Computed values

Cu2SiSe4 (I-42m), (101) surface, 9.5 Å film
functional: vdW-DF3-opt1
work function: 5.6 eV

PtTe (R-3m), Sn substituting for Te, 1 in 14
functional: r2SCAN+rVV10
remark: doubtful
substitution energy: 0.3 eV

Tc2P3 (C2/m), neutral P vacancy (site 3 of 3), 30-atom cell
functional: HSEsol
density of states within about 0.4 eV of the Fermi level: 0.284 states/eV per atom

C7 Ge1 Si7 Sn1 (Cm), neutral point defect V_C (site 5 of 7), supercell of 48 atoms
functional: SG4
density of states within about 0.4 eV of the Fermi level: 0.049 states/eV per atom